{"compound": "tetragonal Bi4SnSc5", "space_group": "I4/m", "system": "Ag on the Bi site, 1 out of 12", "method": "LDA", "remark": "doubtful: it includes the strain energy of another functional's geometry", "ΔE_sub [eV]": 1.92}
{"compound": "Pt2B", "space_group": "P63/mmc", "system": "Pd substituting for Pt, 1 in 16", "method": "PBEsol", "ΔE_sub [eV]": -0.11}
{"compound": "orthorhombic AuCo2Sc5", "space_group": "Fmmm", "system": "Li on the Au site, 1 out of 4", "method": "PET-OMat-S (machine-learned potential)", "ΔE_sub [eV]": 2.51}
{"compound": "rhombohedral CdPbNa2Cl6", "space_group": "R3", "system": "Ag on the Na site (site 1 of 2), 1 out of 8", "method": "HSE06", "ΔE_sub [eV]": 2.69}
{"compound": "monoclinic Ga6PAs5", "space_group": "Pm", "system": "Sn on the As site (site 3 of 5), 1 out of 10", "method": "PBEsol", "ΔE_sub [eV]": 1.48}
{"compound": "cubic MnCu3LiSe4", "space_group": "P-43m", "system": "Cr on the Mn site, 1 out of 4", "method": "r2SCAN", "ΔE_sub [eV]": 0.17}
{"compound": "orthorhombic VTi2O6", "space_group": "C222", "system": "In on the vanadium site, 1 out of 4", "method": "PBEsol", "ΔE_sub [eV]": 2.27}
{"compound": "L21 AlCo2Ta", "system": "Ru on the Co site, 1 out of 16", "method": "r2SCAN+rVV10", "remark": "doubtful: it includes the strain energy of another functional's geometry", "ΔE_sub [eV]": -0.21}
{"compound": "monoclinic Ni4Ti3Ge2Si2", "space_group": "C2/m", "system": "Zn on the Ni site, 1 out of 12", "method": "OFR2", "remark": "doubtful: it includes the strain energy of another functional's geometry", "ΔE_sub [eV]": 1.54}
{"compound": "rhombohedral InHf2N", "space_group": "R-3m", "system": "B on the N site, 1 out of 7", "method": "r2SCAN", "remark": "doubtful", "ΔE_sub [eV]": 1.39}
{"compound": "chalcopyrite ZnSiAs2", "system": "Se on the Zn site, 1 out of 10", "method": "r2SCAN", "ΔE_sub [eV]": 2.81}
{"compound": "kagome-staircase V2Ni3O8", "system": "Bi on the Ni site (site 1 of 2), 1 out of 6", "method": "PBEsol", "ΔE_sub [eV]": 0.41}
{"compound": "monoclinic Pt2S3", "space_group": "C2/m", "system": "B on the S site (site 3 of 3), 1 out of 18", "method": "rVV10", "ΔE_sub [eV]": 1.15}
{"compound": "Pd5S2", "space_group": "P-1", "system": "Mn substituting for Pd (10-fold site), 1 in 20", "method": "PBEsol", "ΔE_sub [eV]": -0.24}
{"compound": "ZrNb2Al", "space_group": "P4/mmm", "system": "In substituting for Al, 1 in 8", "method": "r2SCAN+SOC", "ΔE_sub [eV]": 0.36}
{"compound": "orthorhombic CoHfSi", "space_group": "Pnma", "system": "Mo on the Co site, 1 out of 8", "method": "optB88-vdW", "remark": "doubtful: it includes the strain energy of another functional's geometry", "ΔE_sub [eV]": 1.49}
{"compound": "tetragonal Al5IrHf", "space_group": "P4/mmm", "system": "Ti on the Hf site, 1 out of 4", "method": "HSE06", "ΔE_sub [eV]": 0.23}
{"compound": "trigonal ordered Mg0.5Cd0.5S", "space_group": "P3m1", "system": "Ag on the Cd site (site 2 of 3), 1 out of 9", "method": "LDA", "remark": "doubtful: it includes the strain energy of another functional's geometry", "ΔE_sub [eV]": 1.93}
{"compound": "1T-TiS2", "space_group": "P-3m1", "system": "Ca substituting for Ti, 1 in 9", "method": "LDA", "remark": "doubtful: it includes the strain energy of another functional's geometry", "ΔE_sub [eV]": 1.73}
{"compound": "monoclinic In2AgAu7Sb2", "space_group": "C2/m", "system": "Bi on the Sb site, 1 out of 4", "method": "PBEsol", "ΔE_sub [eV]": 0.15}
{"compound": "trirutile-type Ta2MgO6", "system": "Cd on the Ta site, 1 out of 8", "method": "LDA", "remark": "doubtful: it includes the strain energy of another functional's geometry", "ΔE_sub [eV]": 12.23}
{"compound": "Ba2LaAu", "space_group": "P4mm", "system": "Ga substituting for Au, 1 in 8", "method": "HSE06", "ΔE_sub [eV]": 0.46}
{"compound": "SrHfP2", "space_group": "R3m", "system": "Sb substituting for P (6-fold site), 1 in 14", "method": "HSE06", "ΔE_sub [eV]": 1.45}
{"compound": "tetragonal IrV", "system": "Pt on the vanadium site, 1 out of 16", "method": "PBEsol", "ΔE_sub [eV]": 0.31}